Calculations on the reaction Hf(C2H5)3* + F* + Zn(C2H5)2(g) → Hf(C2H5)4* + ZnF(C2H5)(g) at the added Hf atom (originally bonded to 6 F) on HfF4(100) with one added HfF4 unit (1.52 nm² cell) with HSE06-D3(BJ)//r2SCAN+rVV10 (remark: not checked against measurements) yield a reaction energy of the ligand's uptake of 1.80 eV.
With r2SCAN+rVV10, we obtain for the reaction Hf(NMe2)3* + F* + Ga(NMe2)3(g) → Hf(NMe2)4* + GaF(NMe2)2(g) at a top Hf atom (originally bonded to 6 F) on amorphous HfOF2 (1.39 nm² cell) (remark: not checked against measurements; one site of one small amorphous model) a reaction energy of the ligand's uptake of 0.86 eV.
With ωB97M-V//r2SCAN+rVV10, we obtain for the reaction YI2* + F* + HI(g) → YI3* + HF(g) at a top Y atom (originally bonded to 8 F) on YF3(010) slab (in-plane supercell area: 1.66 nm2) (remark: not checked against measurements) a reaction energy of the ligand's uptake of 0.17 eV.
With rev-vdW-DF2//r2SCAN+rVV10, we obtain for the reaction Ti(CF3COO)2* + CF3COOH(g) → Ti(CF3COO)3* + H* (on O) at a top Ti atom (originally bonded to 5 O) on bare anatase TiO2(101) (1.55 nm² cell) (remark: not checked against measurements; a state may be metastable) a reaction energy of the ligand's uptake of -0.85 eV.
With rev-vdW-DF2//r2SCAN+rVV10, we obtain for the reaction Hf(OiPr)3* + F* + iPrOH(g) → Hf(OiPr)4* + HF(g) at a top Hf atom (originally bonded to 6 F; already out on the surface, 6.3 Å from its lattice site) on fluorine-terminated m-HfO2(-111) with a F surface density of 18.3 nm⁻² (1.31 nm² cell of a rebuilt version of the surface) (remark: not checked against measurements; includes a rearrangement of the surface; the surface has many rebuilt forms, and lower ones may exist; the surface is metastable, as it has a lower form) a reaction energy of the ligand's uptake of 0.08 eV.
With rev-vdW-DF2//r2SCAN+rVV10, we obtain for the reaction Ga* + F* + CH3OH(g) → Ga(OCH3)* + HF(g) at the added Ga atom (originally bonded to 6 F) on (01-12) GaF3 with one additional GaF3 unit (in-plane supercell area: 2.01 nm2) (remark: not checked against measurements; a state may be metastable) a reaction energy of the ligand's uptake of -0.42 eV.
With rev-vdW-DF2//r2SCAN+rVV10, we obtain for the reaction SnBr* + F* + SiBr4(g) → SnBr2* + SiFBr3(g) at a top Sn atom (originally bonded to 6 F) on SnF4(001) slab (in-plane supercell area: 1.65 nm2) (remark: not checked against measurements; a state may be metastable) a reaction energy of the ligand's uptake of 0.00 eV.
With HSE06-D3(BJ)//r2SCAN+rVV10, we obtain for the reaction Ni(Me2amd)* + F* + H(Me2amd)(g) → Ni(Me2amd)2* + HF(g) (Me2amd = N,N'-dimethylacetamidinate) at a top Ni atom (originally bonded to 5 F) on NiF2(110) slab (in-plane supercell area: 1.20 nm2) (remark: not checked against measurements; crowded by its periodic images) a reaction energy of the ligand's uptake of 1.27 eV.
Calculations on the reaction Cu* + Br* + Hhfac(g) → Cu(hfac)* + HBr(g) at a top Cu atom (originally bonded to 3 Br) on CuBr(110) slab (in-plane supercell area: 1.78 nm2) with r2SCAN+rVV10 (remark: not checked against measurements; a state may be metastable; the whole slab distorted, so it may not be the real surface) yield a reaction energy of the ligand's uptake of 0.77 eV.
Calculations on the reaction Sn* + F* + CH3SH(g) → Sn(SCH3)* + HF(g) at a top Sn atom (originally bonded to 5 O and 1 F) on fluorinated rutile SnO2(110), with 9.3 F per nm² (1.29 nm² cell) with r2SCAN+rVV10 (remark: not checked against measurements; a structure isn't fully relaxed; its electronic state is in doubt; sensitive to the slab's thickness) yield a reaction energy of the ligand's uptake of -0.08 eV.
Calculations on the reaction La(tfac)* + Htfac(g) → La(tfac)2* + H* (on O) (tfac = trifluoroacetylacetonate) at a top La atom (originally bonded to 6 O) on unfunctionalized hexagonal La2O3(0001) (in-plane supercell area: 1.20 nm2) with rev-vdW-DF2//r2SCAN+rVV10 (remark: not checked against measurements; crowded by its periodic images) yield a reaction energy of the ligand's uptake of -2.17 eV.
Calculations on the reaction Zr(HCOO)2* + F* + HCOOH(g) → Zr(HCOO)3* + HF(g) at a top Zr atom (originally bonded to 6 F) on (-111) surface of β-ZrF4 (in-plane supercell area: 1.80 nm2) with rev-vdW-DF2//r2SCAN+rVV10 (remark: not checked against measurements) yield a reaction energy of the ligand's uptake of -0.06 eV.
Calculations on the reaction Co(HCOO)* + Cl* + HCOOH(g) → Co(HCOO)2* + HCl(g) at the added Co atom (originally bonded to 4 Cl) on (10-14) CoCl2 with one additional CoCl2 unit (in-plane supercell area: 1.49 nm2) with HSE06-D3(BJ)//r2SCAN+rVV10 (remark: not checked against measurements) yield a reaction energy of the ligand's uptake of -0.04 eV.